{"compound": "tetragonal BaPdAuAl2", "space_group": "P4/nmm, No. 129", "method": "r²SCAN", "free-carrier plasma frequency [eV]": 4.29, "r.m.s. Fermi speed [×10⁵ m/s]": 5.82, "ρ·λ [×10⁻¹⁶ Ω m²]": 16.3, "smallest intraband plasma frequency [eV]": 2.93, "maximum Drude plasma frequency [eV]": 4.83, "product of resistivity and electron mean free path along the most favourable axis [×10⁻¹⁶ Ω m²]": 12.9}
{"compound": "ScMgAgSn", "space_group": "Pmmm", "method": "r²SCAN", "free-carrier plasma frequency [eV]": 4.85, "r.m.s. Fermi speed [×10⁵ m/s]": 6.62, "ρ·λ [×10⁻¹⁶ Ω m²]": 15.0, "smallest intraband plasma frequency [eV]": 4.56, "maximum Drude plasma frequency [eV]": 5.06, "product of resistivity and electron mean free path along the most favourable axis [×10⁻¹⁶ Ω m²]": 14.4}
{"compound": "orthorhombic Fe6Co5Ir", "space_group": "Immm, No. 71", "method": "r²SCAN", "free-carrier plasma frequency [eV]": 5.80, "r.m.s. Fermi speed [×10⁵ m/s]": 6.12, "ρ·λ [×10⁻¹⁶ Ω m²]": 10.9, "smallest intraband plasma frequency [eV]": 5.66, "maximum Drude plasma frequency [eV]": 6.05, "product of resistivity and electron mean free path along the most favourable axis [×10⁻¹⁶ Ω m²]": 10.2}
{"compound": "rhombohedral Sc8AsSe3S4", "space_group": "R-3m, No. 166", "method": "r²SCAN", "free-carrier plasma frequency [eV]": 3.65, "r.m.s. Fermi speed [×10⁵ m/s]": 4.47, "ρ·λ [×10⁻¹⁶ Ω m²]": 18.1, "smallest intraband plasma frequency [eV]": 3.14, "maximum Drude plasma frequency [eV]": 3.89, "product of resistivity and electron mean free path along the most favourable axis [×10⁻¹⁶ Ω m²]": 16.2}
{"compound": "hexagonal HoIr3B2", "space_group": "P6/mmm, No. 191", "method": "r²SCAN", "free-carrier plasma frequency [eV]": 4.29, "r.m.s. Fermi speed [×10⁵ m/s]": 5.83, "ρ·λ [×10⁻¹⁶ Ω m²]": 16.7, "smallest intraband plasma frequency [eV]": 3.31, "maximum Drude plasma frequency [eV]": 5.77, "product of resistivity and electron mean free path along the most favourable axis [×10⁻¹⁶ Ω m²]": 9.81}
{"compound": "orthorhombic AgBi3O6", "space_group": "Cmc21, No. 36", "method": "r²SCAN", "free-carrier plasma frequency [eV]": 0.62, "r.m.s. Fermi speed [×10⁵ m/s]": 1.42, "ρ·λ [×10⁻¹⁶ Ω m²]": 197, "smallest intraband plasma frequency [eV]": 0.37, "maximum Drude plasma frequency [eV]": 0.75, "product of resistivity and electron mean free path along the most favourable axis [×10⁻¹⁶ Ω m²]": 141}
{"compound": "Hf2AuAl", "space_group": "Amm2", "method": "r²SCAN", "free-carrier plasma frequency [eV]": 4.19, "r.m.s. Fermi speed [×10⁵ m/s]": 4.04, "ρ·λ [×10⁻¹⁶ Ω m²]": 12.3, "smallest intraband plasma frequency [eV]": 2.85, "maximum Drude plasma frequency [eV]": 5.15, "product of resistivity and electron mean free path along the most favourable axis [×10⁻¹⁶ Ω m²]": 8.98}
{"compound": "orthorhombic Sc2Ni2Ge", "space_group": "Immm, No. 71", "method": "r²SCAN", "free-carrier plasma frequency [eV]": 4.15, "r.m.s. Fermi speed [×10⁵ m/s]": 3.89, "ρ·λ [×10⁻¹⁶ Ω m²]": 12.1, "smallest intraband plasma frequency [eV]": 2.44, "maximum Drude plasma frequency [eV]": 5.06, "product of resistivity and electron mean free path along the most favourable axis [×10⁻¹⁶ Ω m²]": 8.79}
{"compound": "TlRu2O8", "space_group": "C2/m", "method": "r²SCAN", "free-carrier plasma frequency [eV]": 1.03, "r.m.s. Fermi speed [×10⁵ m/s]": 1.08, "ρ·λ [×10⁻¹⁶ Ω m²]": 53.8, "smallest intraband plasma frequency [eV]": 0.82, "maximum Drude plasma frequency [eV]": 1.28, "product of resistivity and electron mean free path along the most favourable axis [×10⁻¹⁶ Ω m²]": 38.8}
{"compound": "GaTi4Se8", "space_group": "R-3m", "method": "r²SCAN", "free-carrier plasma frequency [eV]": 1.84, "r.m.s. Fermi speed [×10⁵ m/s]": 2.82, "ρ·λ [×10⁻¹⁶ Ω m²]": 42.6, "smallest intraband plasma frequency [eV]": 0.74, "maximum Drude plasma frequency [eV]": 2.19, "product of resistivity and electron mean free path along the most favourable axis [×10⁻¹⁶ Ω m²]": 30.4}
{"compound": "tetragonal Ca5Zn4Ge", "space_group": "P4/mmm, No. 123", "method": "r²SCAN", "free-carrier plasma frequency [eV]": 5.37, "r.m.s. Fermi speed [×10⁵ m/s]": 6.90, "ρ·λ [×10⁻¹⁶ Ω m²]": 12.7, "smallest intraband plasma frequency [eV]": 4.38, "maximum Drude plasma frequency [eV]": 5.81, "product of resistivity and electron mean free path along the most favourable axis [×10⁻¹⁶ Ω m²]": 10.8}
{"compound": "monoclinic Cu2SnTe3", "space_group": "Cc, No. 9", "method": "r²SCAN+rVV10", "free-carrier plasma frequency [eV]": 0.67, "r.m.s. Fermi speed [×10⁵ m/s]": 3.13, "ρ·λ [×10⁻¹⁶ Ω m²]": 362, "smallest intraband plasma frequency [eV]": 0.48, "maximum Drude plasma frequency [eV]": 0.88, "product of resistivity and electron mean free path along the most favourable axis [×10⁻¹⁶ Ω m²]": 221}